DFT results

- amorphous InGaZnO4 with a low mass density of 5.53 g cm⁻³, In atom (bonded to 5 O; 3.68 Å from the defect) at interstitial H (charge -1; as H on metal; nearest metals Zn at 1.8 Å, In at 1.9 Å, Zn at 2.5 Å, Ga at 2.8 Å and In at 3.1 Å): r2SCAN (remark: such values missed their lab check, which had only other elements; a learned potential made the glass; usually not the lowest form at this charge; the sign means little, as η is near 1) ¹¹⁵In nuclear quadrupole coupling constant (C_Q) -121 MHz, quadrupolar asymmetry 0.99
- amorphous ternary oxide containing indium and gallium in a mole ratio of 3 to 1, In atom (bonded to 5 O at 2.07 to 2.29 Å) (the lower in coupling of 2 such), non-defective cell, melt-quench realization 2: HSE06 on r2SCAN geometries (remark: such values missed their lab check, which had only other elements; a learned potential made the glass) ¹¹⁵In nuclear quadrupole coupling constant (C_Q) -188 MHz